Calculated properties

Within PBEsol, AuRhS2 (space group P2/c) is found to have a frequency of the lowest Γ-point optical mode (negative values denote imaginary frequencies) of 57.32 cm^-1.

rhombohedral PbZn4Te5 (space group R-3m) was studied in PET-OMat-S (machine-learned potential), where its frequency of the lowest Γ-point optical mode (negative values denote imaginary frequencies) equals -58.94 cm^-1.

Within SevenNet-0 (machine-learned potential), hexagonal BiAlBa6Sb (space group P-6) (remark: doubtful: it relaxed to a cell whose proportions differ from the given one's by over 8%) is found to have a frequency of the lowest Γ-point optical mode (negative values denote imaginary frequencies) of 33.93 cm^-1.

Within LDA, trigonal Tl3ClBr2 (space group P-3m1) is found to have a frequency of the lowest Γ-point optical mode (negative values denote imaginary frequencies) of 37.45 cm^-1.

hexagonal RuTi2C (space group P63/mmc) was studied in PET-OMat-S (machine-learned potential), where its frequency of the lowest Γ-point optical mode (negative values denote imaginary frequencies) equals 46.27 cm^-1.

YCuO3 (space group R-3c) was studied in PBEsol, where its frequency of the lowest Γ-point optical mode (negative values denote imaginary frequencies) equals 29.54 cm^-1.

rhombohedral Zn3Cd2S3Se2 (space group R-3m) was studied in MACE-MPA-0 (machine-learned potential), where its frequency of the lowest Γ-point optical mode (negative values denote imaginary frequencies) equals -88.85 cm^-1.

Within SevenNet-0 (machine-learned potential), tetragonal PtPd2Yb (space group P4/mmm) is found to have a frequency of the lowest Γ-point optical mode (negative values denote imaginary frequencies) of 71.02 cm^-1.